DFT results

Calculations on CuInSc in F-43m, cubic with r2SCAN+rVV10 yield a heat of formation of -0.3 eV per atom.
Calculations on calcium hafnate in R-3, rhombohedral with HSE06+BSE yield a binding energy of the lowest zero-momentum exciton of 0.848 eV, a spectral position of the lowest-energy bright exciton of 5.902 eV and a BSE refractive index at 589 nm of 2.017.